RbCs₃TeSSe₄ (Cm) | PBE0 (remark: doubtful: it includes the strain energy of another functional's geometry) | formation energy referenced to the Cm phases of Rb₄TeSSe₄ and Cs₄TeSSe₄ 7.460 meV/atom
Rb₃CsTeSSe₄ (Cm) | WC (remark: doubtful: it includes the strain energy of another functional's geometry) | formation energy referenced to the Cm phases of Rb₄TeSSe₄ and Cs₄TeSSe₄ -0.066 meV/atom